We ran r²SCAN shifted to the HSE06 gap on Rb2MgBe2Se4 (space group C2/m) and found that its refractive index at 589 nm (nearly perpendicular to the ab plane) is 2.20, its refractive index at 589 nm (along b) is 2.25 and its refractive index at 589 nm (at 3° from a) is 2.26.

We ran r²SCAN+U+rVV10 shifted to the HSE06 gap on Cs3Cr2Br9 (space group P6_3/mmc) and found that its refractive index at 589 nm (across c) is 2.00 and its refractive index at 589 nm (along c) is 2.02.

We ran r²SCAN+rVV10 shifted to the HSE06 gap on FrIBr2 (space group R-3m) and found that its refractive index at 589 nm (across c) is 1.78 and its refractive index at 589 nm (along c) is 2.81.

We ran r²SCAN shifted to the HSE06 gap + SOC on NaPbScCl6 (space group P-31c) and found that its refractive index at 589 nm (across c) is 1.94 and its refractive index at 589 nm (along c) is 1.85.

We ran r²SCAN+rVV10 shifted to the HSE06 gap on CsLiTeBr6 (space group P312) and found that its refractive index at 589 nm (across c) is 2.25 and its refractive index at 589 nm (along c) is 2.19.

When CuCrHfS4 (space group Imma) is calculated with r²SCAN shifted to the HSE06 gap, the refractive index at 589 nm (along a) is 3.46, the refractive index at 589 nm (along b) is 3.92 and the refractive index at 589 nm (along c) is 3.53.

When LiBa2TcH6 (space group P-3m1) is calculated with r²SCAN shifted to the HSE06 gap, the refractive index at 589 nm (across c) is 2.57 and the refractive index at 589 nm (along c) is 2.31.

We ran r²SCAN shifted to the HSE06 gap on BIT (space group C2/m) and found that its refractive index at 589 nm (at 46° from c) is 2.39, its refractive index at 589 nm (along b) is 2.50 and its refractive index at 589 nm (at 39° from a) is 2.52. Experimentally, Bi4Ti3O12 (phase not stated) has a refractive index of 2.6725 (at 589 nm).

We ran r²SCAN+U shifted to the HSE06 gap on BiFeO4 (space group I41/a) and found that its refractive index at 589 nm (across c) is 3.46 and its refractive index at 589 nm (along c) is 2.76.

We ran r²SCAN shifted to the HSE06 gap on monoclinic Cu2SiS3 and found that its refractive index at 589 nm (at 17° from c) is 2.93, its refractive index at 589 nm (along b) is 3.07 and its refractive index at 589 nm (at 47° from a) is 3.10.

When RbNaPoCl6 (space group P312) is calculated with r²SCAN shifted to the HSE06 gap + SOC, the refractive index at 589 nm (across c) is 1.97 and the refractive index at 589 nm (along c) is 1.96.

We ran r²SCAN shifted to the HSE06 gap on Zn2InSbO6 (space group R3) and found that its refractive index at 589 nm (across c) is 2.03 and its refractive index at 589 nm (along c) is 2.00.